DFT results

According to rev-vdW-DF2, the band of the Si-H stretch of SiH2 bonded to C and Si (2 modes per cell) at the reacting site after the step SiH3CH3(g) → SiH2CH3* + H* (at two bonded surface atoms (bare Si and bare Si)) on otherwise H-covered Si(110) (1.3 nm² cell) (remark: the product may have lower forms) has an intensity-weighted average harmonic wavenumber of 2138 cm-1.
According to ωB97M-V//ωB97X-D3(BJ), the reactant complex of the gas-phase abstraction Rh(acac)(cod) + OH → Rh(cyclo[CH2CH2CHCHCH2CHCHCH])(acac) + H2O (doublet; acac: acetylacetonate, cod: 1,5-cyclooctadiene) (remark: not checked against measurements) has a ΔH(298 K) relative to separated reactants of -137.1 kJ/mol.
At the transition-state theory on r2SCAN+rVV10 level, tris(acetylacetonato)ruthenium adsorbed on a full inhibitor layer of bis(dimethylamino)dimethylsilane (bound by SiMe2(NMe2)2 + H* → SiC4H12N* + C2H7N; 0.7 per nm²) on methylated amorphous SiO2 (a model of SiOCH), with 2.8 Si-CH3 and 1.4 OH per nm² (1.45 nm² cell) (remark: not checked against measurements; crowded by its periodic images; one patch of a glass that a learned potential made; the slab may have a lower form; with estimated vibrations) shows an Arrhenius activation energy E<sub>a</sub>,des for desorption of the intact molecule, T = 250 °C of 0.93 eV, a log10(ν<sub>des</sub> / s⁻¹) for desorption of the intact molecule at 250 °C of 19.3, a common logarithm of k<sub>des</sub> in s⁻¹ for the molecularly adsorbed species leaving intact at 150 °C of 8.1, a common logarithm of k<sub>des</sub> in s⁻¹ for the molecularly adsorbed species leaving intact at 250 °C of 10.3 and a common logarithm of k<sub>des</sub> in s⁻¹ for the molecularly adsorbed species leaving intact at 350 °C of 11.7.
At the r2SCAN-D4/SMD//B3LYP-D4 with no outer waters level, the aqueous conversion of [Zn(NO3)2(H2O)4] (octahedral, singlet, ligand bound by 2 O) to [Zn(NO3)2(H2O)2] (octahedral, singlet, ligand bound by 4 O) (balanced by liquid water; ligand, in any protonation state: nitrate) (remark: not checked against measurements) shows a standard Gibbs energy change at 25 °C of 3.6 kJ/mol.
According to scalar-relativistic r2SCAN, a two-atom system of uncharged Ne and S in free space (collision: head-on, energy: CM frame, electronic state: lowest found) (remark: not checked against measurements) has a distance of closest approach r<sub>0</sub> at E = 1000 eV of 0.3581 Å and a distance of closest approach r<sub>0</sub> at E = 3000 eV of 0.220 Å.
At the r2SCAN+rVV10 level, the etch step *AlBr + *Br → AlBr2(g) (the Al is an adatom, and takes Br from the terrace) on NiAl(110) with 1.1 Br per nm² on the terrace (simulation cell with a 0.92 nm² cross-section parallel to the surface) (remark: not checked against measurements; the open-shell product is less sure) shows a ΔE<sub>rxn</sub> including desorption of the products of 3.11 eV and a desorption energy of the product molecule of 3.22 eV.
According to PBE0-D3(BJ)//ωB97X-D3(BJ), gaseous RuCl(CO) (name: carbonylchlororuthenium) (remark: not checked against measurements) has an anion VDE of 2.66 eV.
At the scalar-relativistic Hartree-Fock level, an isolated pair of neutral Rb and Ir atoms (lowest electronic state found, relative to the separate atoms) (remark: not checked against measurements) shows an interaction energy at a separation of 0.35 Å of 9683.4 eV, an interaction energy at a separation of 0.4 Å of 6668.5 eV, an interaction energy at a separation of 0.45 Å of 4699.3 eV, an interaction energy at a separation of 0.5 Å of 3335.2 eV, an interaction energy at a separation of 0.6 Å of 1765.6 eV and an interaction energy at a separation of 0.7 Å of 1016.2 eV.